* ordered TiS0.25Se1.75 (space group P3m1): GFN1-xTB (tight binding) (remark: doubtful: it relaxed to a cell whose proportions differ from the given one's by over 8%) atomic volume 19 Å³/atom